## InGa2Sb3 (Imm2)
PET-MAD-S 1.6 (machine-learned potential) results
ΔEf: -0.23 eV/atom